Within DFT-r2SCAN, BaRh2Ge4S6 [Pbca] (at 600 K) is found to have a lattice thermal conductivity κ_L of 1.8 W/mK, a monoisotopic lattice thermal conductivity of 1.8 W/mK, a κ_L at 100 nm grain size of 1.3 W/mK, a thermal diffusivity of the lattice of 0.89 mm²/s, a constant-volume volumetric heat capacity ρc_v of 2.01 MJ/(m³ K) and a heat-capacity-weighted anharmonic phonon linewidth as a percentage of frequency of 2.2. Within r²SCAN with spin–orbit coupling, electrons in FeAsP [P21/c] (remark: The undoped crystal's own electrons and holes change the coefficient by 10 μV/K or more up to 10¹⁹ per cm³ at 600 K and up to 10²⁰ at 900 K, and the second set's often at heavier doping and lower temperature too. Those values hang on the gap, and on giving electrons and holes the same relaxation time. r2SCAN usually makes a gap too narrow) is found to have a thermoelectric power (TEP) at 300 K with doping of 1e+18 per cubic centimetre of -606 μV K⁻¹, a thermoelectric power (TEP) at 300 K with doping of 1e+19 per cubic centimetre of -408 μV K⁻¹, a thermoelectric power (TEP) at 300 K with doping of 1e+20 per cubic centimetre of -218 μV K⁻¹ and a thermoelectric power (TEP) at 300 K with doping of 1e+21 per cubic centimetre of -78 μV K⁻¹. Within r²SCAN with spin–orbit coupling, tetragonal BaSi2P2 [P42mc] (remark: The undoped crystal's own electrons and holes change the coefficient by 10 μV/K or more up to 10¹⁸ per cm³ at 900 K, and the second set's often at heavier doping and lower temperature too. Those values hang on the gap, and on giving electrons and holes the same relaxation time. r2SCAN usually makes a gap too narrow. HSE06 gives these bands a gap of 1.33 eV) is found to have a Seebeck coefficient α at 600 K without doping of 108 μV K⁻¹ and a Seebeck coefficient α at 900 K without doping of 35 μV K⁻¹. Within DFT-r2SCAN, rock-salt SrO is found to have a VBM shift per unit temperature at 300 K excluding lattice expansion of 0.33 meV/K, a zero-point shift ΔE_VBM without lattice expansion of 230 meV and a valence band edge shift at 300 K (fixed lattice) of 277 meV. spinel CuFeCr4S8 was studied in DFT-r2SCAN, where its formation energy equals -0.94 eV atom⁻¹. Within DFT-r2SCAN, Bi2MgHfO6 [P21/c] (at 300 K) is found to have a cutoff frequency for 50% of the phonon heat transport of 41 cm⁻¹ and a cutoff frequency for 90% of the phonon heat transport of 220 cm⁻¹. Within DFT-r2SCAN, half-Heusler TbNiSb is found to have a NLO coefficient d_powder of 175 pm/V, a largest nonlinear optical coefficient d with fundamental and second harmonic polarised in the same direction of 239 pm/V, a refractive index of 4.116 and a Miller's ratio of 0.043 pm/V. Within DFT-r2SCAN, cubic Zr4Ni2N [Fd-3m] is found to have a Zr phonon band center of 171 cm⁻¹, a Ni phonon band center of 137 cm⁻¹ and a N phonon band center of 483 cm⁻¹. hexagonal Ce7Ir3 [P63mc] was studied in DFT-r2SCAN, where its formation energy equals -0.57 eV atom⁻¹. orthorhombic SrCaMgBi2 [Cmc21] (300 K) was studied in r²SCAN+rVV10, where its median heat-carrier MFP equals 30 nm, its median group velocity v_g of the heat carriers equals 1.8 km/s and its κ-weighted median phonon relaxation time equals 16 ps. Within DFT-r2SCAN, orthorhombic Rb3Al2(PO4)3 [Cmc21] is found to have a vibrational Helmholtz free energy at 50 K of 85 meV per atom, a vibrational Helmholtz free energy at 100 K of 82 meV per atom, a vibrational Helmholtz free energy at 200 K of 70 meV per atom, a vibrational Helmholtz free energy at 298 K of 50 meV per atom, a vibrational Helmholtz free energy at 600 K of -40 meV per atom and a vibrational Helmholtz free energy at 1000 K of -213 meV per atom. Within r²SCAN+U, orthorhombic Li2NiO2 is found to have a constant-volume specific heat capacity at 298 K of 0.847 J/(g K). tetragonal Rb2CuAuBr6 [I4/mmm] was studied in r²SCAN+rVV10, where its constant-volume specific heat capacity at 298 K equals 0.268 J/(g K). defect chalcopyrite HgGa2Te4 [I-4] was studied in r²SCAN+rVV10, where its r.m.s. amplitude of thermal vibration of Hg along the c-axis at T = 298 K equals 0.153 angstrom, its square root of the mean-square displacement (MSD) of Hg along an axis normal to c at 298 K equals 0.146 angstrom, its r.m.s. amplitude of thermal vibration of Ga along the c-axis at T = 298 K equals 0.115 angstrom, its square root of the mean-square displacement (MSD) of Ga along an axis normal to c at 298 K equals 0.124 angstrom, its r.m.s. amplitude of thermal vibration of Te along the c-axis at T = 298 K equals 0.116 angstrom and its square root of the mean-square displacement (MSD) of Te along an axis normal to c at 298 K equals 0.119 angstrom. Within r²SCAN+rVV10, orthorhombic Ge2SeS [Pmc21] is found to have a root-mean-square displacement of germanium atoms along a at 298 K of 0.109 angstrom, a √⟨u_b²⟩ of Ge at 298 K of 0.129 angstrom, a r.m.s. amplitude of thermal vibration of Ge along the c-axis at T = 298 K of 0.123 angstrom, a root-mean-square displacement of selenium atoms along a at 298 K of 0.098 angstrom, a √⟨u_b²⟩ of Se at 298 K of 0.121 angstrom and a r.m.s. amplitude of thermal vibration of Se along the c-axis at T = 298 K of 0.116 angstrom. rhombohedral ZnMnF6 [R-3] was studied in r²SCAN+U and HSE06, where its high-frequency dielectric constant equals 2.71, its ε_ion equals 3.80, its refractive index equals 1.65, its optical anisotropy Δn equals 0.023, its optical reflectivity at photon energies below E_g equals 0.060 and its electronic dipole polarizability equals 8.12 Å³ per formula unit.